Computed values

We ran HSE06 on O vacancy with added H near the amorphous SiO2/amorphous InGaZnO4 interface (model 2) (5.7 angstroms inside the SiO2 (amorphous) from interface 2) (remark: one site in one model; not checked against measurements) and found that its binding energy of H relative to a free H atom (positive if bound), charge state +1 before and after binding is 4.19 eV, its binding energy of H relative to a free H atom (positive if bound), charge state 0 before and after binding is 2.68 eV and its H binding energy with E_F at the conduction band edge of a-InGaZnO4 (free-atom reference, positive = bound) is 3.91 eV.
We ran r²SCAN on Si_Zn with added H near the a-Al2O3/a-InGaZn4O7 interface (2.6 angstroms inside the InGaZn4O7 (amorphous) from interface 1) (remark: one site in one model; includes a wider rearrangement of the stack; not checked against measurements) and found that its hydrogen binding energy (positive when bound, relative to the free atom) for E_F at the top of the valence band of amorphous InGaZn4O7 is 3.89 eV, its energy released on binding a free H atom, with the Fermi level at mid-gap of amorphous InGaZn4O7 is 3.23 eV and its H binding energy with E_F at the conduction band edge of a-InGaZn4O7 (free-atom reference, positive = bound) is 2.57 eV.
We ran HISS on In on Si's site with added H near the interface of SiO2 on Si(001) (3.6 Å into the Si from interface 1) (remark: one site in one model; not checked against measurements) and found that its binding energy of H relative to a free H atom (positive if bound), charge state 0 before and after binding is 2.56 eV, its energy required to remove H as a free atom with E_F at the top of the Si valence band is 2.56 eV, its binding energy referenced to a single H atom in vacuum (Fermi level midway between the Si VBM and CBM, positive for exothermic binding) is 2.17 eV and its dissociation energy to release a free H atom with the Fermi level at the CBM of Si (positive if bound) is 1.47 eV.
We ran HISS on near-interfacial V_O defect with one H atom added, a-HfO2 on a-SiO2 (0.3 angstroms inside the HfO2 (amorphous) from interface 1) (remark: one site in one model; a lower structure may be missing; not checked against measurements) and found that its energy released on binding a free H atom, with the Fermi level at mid-gap of amorphous HfO2 is 2.78 eV.
We ran HSE06 on an O vacancy with added H near the interface of orthorhombic Hf0.5Zr0.5O2(100) on amorphous SiO2 (located 0.3 Å inside the orthorhombic Hf0.5Zr0.5O2 layer from interface 1) (remark: one site in one model; includes a wider rearrangement of the stack; not checked against measurements) and found that its binding energy of H relative to a free H atom (positive if bound), charge state -1 before and after binding is 3.13 eV and its binding energy (positive if bound) relative to a free H atom (Fermi level at the CBM of orthorhombic Hf0.5Zr0.5O2) is 2.61 eV.
When near-interfacial V_O defect with one H atom added, a-Al2O3 on a-In3GaZn2O8 (0.4 angstroms inside the In3GaZn2O8 (amorphous) from interface 1) is calculated with HISS (remark: one site in one model; not checked against measurements), the binding energy of H relative to a free H atom (positive if bound), charge state +1 before and after binding is 3.57 eV.
We ran HSE06 on a near-interfacial C DB (three back bonds to Si) with added H in model 3 of a stack of SiO2 on {0001}-oriented 4H-SiC (0.9 Å deep in 4H-SiC, interface 2, C-face (000-1) 4H-SiC/SiO2) (remark: one site in one model; a lower structure may be missing; this method missed its lab check) and found that its binding energy of H relative to a free H atom (positive if bound), charge state 0 before and after binding is 4.38 eV, its binding energy relative to an isolated H atom (positive if bound) with the Fermi level at the 4H-SiC valence band maximum is 4.38 eV, its hydrogen binding energy referenced to the isolated atom (Fermi energy at the center of the 4H-SiC bandgap, positive if favorable) is 4.38 eV and its energy released on binding a free H atom with the Fermi level at the bottom of the 4H-SiC conduction band is 3.21 eV.
We ran r²SCAN on W_Ga with added H near the a-Al2O3/a-InGaZnO4 interface (0.5 angstroms inside the InGaZnO4 (amorphous) from interface 1) (remark: one site in one model; includes a wider rearrangement of the stack; not checked against measurements) and found that its binding energy of H relative to a free H atom (positive if bound), charge state +2 before and after binding is 2.54 eV.
When the oxygen vacancy with added hydrogen near the interface between HfO2 and (001) silicon (0.3 Å into the amorphous HfO2 from interface 1, the upper (001) face of Si against HfO2) is calculated with r²SCAN (remark: one site in one model; the defect moves or rebonds away from this site; a nearby site is lower; the passivant doesn't stay bonded at the defect; its depth differs with its charge; not checked against measurements), the dissociation energy to release a free H atom with the Fermi level at the CBM of Si (positive if bound) is 2.41 eV.
We ran HISS on near-interfacial V_O defect with one H atom added, a-HfO2 on a-InGaZnO4 (0.0 angstroms inside the HfO2 (amorphous) from interface 1) (remark: one site in one model; includes a wider rearrangement of the stack; a lower structure may be missing; not checked against measurements) and found that its H binding energy with E_F at the conduction band edge of a-InGaZnO4 (free-atom reference, positive = bound) is 3.27 eV.
We ran r²SCAN on Hf_In with added H near the a-HfO2/a-In2O3 interface (3.0 angstroms inside the In2O3 (amorphous) from interface 1) (remark: one site in one model; not checked against measurements) and found that its binding energy of H relative to a free H atom (positive if bound), charge state +2 before and after binding is 5.03 eV, its energy released on binding a free H atom, with the Fermi level at mid-gap of amorphous In2O3 is 4.24 eV and its H binding energy with E_F at the conduction band edge of a-In2O3 (free-atom reference, positive = bound) is 3.68 eV.
We ran r²SCAN on an N dangling bond (backed by two Si) with added H near the interface of SiO2 on Si3N4 (3.7 angstroms inside the Si3N4 (amorphous) from interface 2) (remark: one site in one model; a lower structure may be missing; not checked against measurements) and found that its binding energy of H relative to a free H atom (positive if bound), charge state 0 before and after binding is 4.95 eV, its hydrogen binding energy (positive when bound, relative to the free atom) for E_F at the top of the valence band of amorphous Si3N4 is 4.95 eV, its energy released on binding a free H atom, with the Fermi level at mid-gap of amorphous Si3N4 is 3.73 eV and its H binding energy with E_F at the conduction band edge of a-Si3N4 (free-atom reference, positive = bound) is 1.96 eV.
When a near-interface Zn vacancy with added H in an amorphous HfO2/amorphous InGaZn4O7 stack (2.2 angstroms inside the InGaZn4O7 (amorphous) from interface 1) is calculated with HISS (remark: one site in one model; the defect moves or rebonds away from this site; includes a wider rearrangement of the stack; the passivant doesn't stay bonded at the defect; not checked against measurements), the binding energy of H relative to a free H atom (positive if bound), charge state +2 before and after binding is 4.40 eV, the binding energy of H relative to a free H atom (positive if bound), charge state +1 before and after binding is 4.43 eV, the hydrogen binding energy (positive when bound, relative to the free atom) for E_F at the top of the valence band of amorphous InGaZn4O7 is 5.89 eV and the energy released on binding a free H atom, with the Fermi level at mid-gap of amorphous InGaZn4O7 is 4.40 eV.
When an As dangling bond (backed by one Al, one Ga and one In) with added H near the interface of Al2O3 on As-terminated In0.5Ga0.5As(001) (0.8 Å into the In0.5Ga0.5As from interface 2, the lower As-terminated (001) face of In0.5Ga0.5As against Al2O3) is calculated with HSE06 (remark: one site in one model; the defect moves or rebonds away from this site; a lower structure may be missing; not checked against measurements), the H binding energy E_b (free-atom reference, E_F at the In0.5Ga0.5As VBM, positive = bound) is 2.06 eV and the H removal energy referenced to the free atom at E_F = (E_c + E_v)/2 of In0.5Ga0.5As (positive if bound) is 2.32 eV.
We ran r²SCAN on near-interfacial V_O defect with one H atom added, a-Al2O3 on a-InGa3Zn2O8 (1.1 angstroms inside the InGa3Zn2O8 (amorphous) from interface 1) (remark: one site in one model; a lower structure may be missing; the passivant doesn't stay bonded at the defect; includes a wider rearrangement of the stack; an unsure charge correction; not checked against measurements) and found that its hydrogen binding energy (positive when bound, relative to the free atom) for E_F at the top of the valence band of amorphous InGa3Zn2O8 is 4.89 eV, its energy released on binding a free H atom, with the Fermi level at mid-gap of amorphous InGa3Zn2O8 is 4.03 eV and its H binding energy with E_F at the conduction band edge of a-InGa3Zn2O8 (free-atom reference, positive = bound) is 3.18 eV.
We ran r²SCAN on near-interfacial V_O defect with one H atom added, a-HfO2 on a-In3GaZn2O8 (0.5 angstroms inside the In3GaZn2O8 (amorphous) from interface 1) (remark: one site in one model; a lower structure may be missing; the passivant doesn't stay bonded at the defect; not checked against measurements) and found that its binding energy of H relative to a free H atom (positive if bound), charge state +2 before and after binding is 2.56 eV, its hydrogen binding energy (positive when bound, relative to the free atom) for E_F at the top of the valence band of amorphous In3GaZn2O8 is 3.81 eV and its energy released on binding a free H atom, with the Fermi level at mid-gap of amorphous In3GaZn2O8 is 3.22 eV.
We ran HSE06 on near-interfacial V_O defect with one H atom added, a-Al2O3 on a-SiO2 (0.6 angstroms inside the Al2O3 (amorphous) from interface 1) (remark: one site in one model; not checked against measurements) and found that its binding energy of H relative to a free H atom (positive if bound), charge state 0 before and after binding is 1.30 eV.
When In-site Al complexed with added H near the boundary between amorphous Al2O3 and the (001) face of bixbyite In2O3 (6.6 Å from interface 1, on the bixbyite In2O3 side) is calculated with HISS (remark: one site in one model; its depth differs with its charge; not checked against measurements), the binding energy of H relative to a free H atom (positive if bound), charge state +2 before and after binding is 3.43 eV and the H binding energy (relative to the isolated atom, positive means bound) with the electron chemical potential at the VBM of In2O3 (bixbyite) is 5.40 eV.
We ran r²SCAN on a Ge dangling bond (Ge_3≡Ge•) with added H near the Al2O3/Ge(001) interface (bottom interface Ge(001)/Al2O3, no. 2, 0.5 Å on the Ge side) (remark: one site in one model; a lower structure may be missing; not checked against measurements) and found that its binding energy of H relative to a free H atom (positive if bound), charge state 0 before and after binding is 3.00 eV, its energy required to remove H as a free atom with E_F at the top of the Ge valence band is 2.88 eV, its binding energy referenced to a single H atom in vacuum (Fermi level midway between the Ge VBM and CBM, positive for exothermic binding) is 2.75 eV and its dissociation energy to release a free H atom with the Fermi level at the CBM of Ge (positive if bound) is 2.62 eV.
When a Ge dangling bond (backed by two Si and one Ge) with added H near the interface of SiO2 on relaxed Si0.5Ge0.5(001) (1.4 Å into the Si0.5Ge0.5 from interface 1) is calculated with r²SCAN (remark: one site in one model; a lower structure may be missing; the same calculation in HSE06 missed its lab check), the binding energy of H relative to a free H atom (positive if bound), charge state 0 before and after binding is 3.09 eV, the H binding energy E_b (free-atom reference, E_F at the Si0.5Ge0.5 VBM, positive = bound) is 3.09 eV, the H removal energy referenced to the free atom at E_F = (E_c + E_v)/2 of Si0.5Ge0.5 (positive if bound) is 3.09 eV and the hydrogen binding energy referenced to the isolated atom in the n-type limit (Fermi energy at the CBM of Si0.5Ge0.5, positive if favorable) is 2.86 eV.
When an N dangling bond (backed by two Si and one Ga) with added H near the interface of Si3N4 on the polar faces of GaN (1.4 Å into the amorphous Si3N4 from interface 1, the Ga face, (0001), of GaN against Si3N4) is calculated with r²SCAN (remark: one site in one model; a lower structure may be missing; not checked against measurements), the H binding energy E_b (free-atom reference, E_F at the GaN VBM, positive = bound) is 4.99 eV, the H removal energy referenced to the free atom at E_F = (E_c + E_v)/2 of GaN (positive if bound) is 3.81 eV and the hydrogen binding energy referenced to the isolated atom in the n-type limit (Fermi energy at the CBM of GaN, positive if favorable) is 2.62 eV.
When W_Ga with added H near the a-HfO2/a-InGa3Zn2O8 interface (4.0 angstroms inside the InGa3Zn2O8 (amorphous) from interface 1) is calculated with HSE06 (remark: one site in one model; includes a wider rearrangement of the stack; not checked against measurements), the hydrogen binding energy (positive when bound, relative to the free atom) for E_F at the top of the valence band of amorphous InGa3Zn2O8 is 5.92 eV, the energy released on binding a free H atom, with the Fermi level at mid-gap of amorphous InGa3Zn2O8 is 4.49 eV and the H binding energy with E_F at the conduction band edge of a-InGa3Zn2O8 (free-atom reference, positive = bound) is 3.06 eV.
When an N vacancy with added H near the interface of pseudomorphic Al0.25Ga0.75N on GaN(0001) (in the GaN, 1.6 Å away from interface 1 with Al0.25Ga0.75N, gallium face (0001)) is calculated with HSE06 (remark: one site in one model; the passivant doesn't stay bonded at the defect; not checked against measurements), the binding energy of H relative to a free H atom (positive if bound), charge state +2 before and after binding is 3.33 eV, the H binding energy E_b (free-atom reference, E_F at the GaN VBM, positive = bound) is 2.83 eV and the H removal energy referenced to the free atom at E_F = (E_c + E_v)/2 of GaN (positive if bound) is 2.13 eV.
We ran HISS on nitrogen substituting for silicon with added hydrogen close to the interface between Al2O3 and Si(001) (3.5 Å deep in Si, interface 1, top Al2O3/Si(001) interface) (remark: one site in one model; includes a wider rearrangement of the stack; not checked against measurements) and found that its binding energy of H relative to a free H atom (positive if bound), charge state +1 before and after binding is 2.21 eV.